* Mn₃Pd₇ (C2/m): DFT (r2SCAN) volume 14.9 Å³/atom
* CsBe₂AcF₈ (R-3): DFT (r2SCAN) volume 16.7 Å³/atom
* Li₄Yb₃Ge₂N₆ (C2/m): DFT (r2SCAN) volume 11.8 Å³/atom
* CrPdPt₆ (P4/mmm): DFT (r2SCAN) volume 15.0 Å³/atom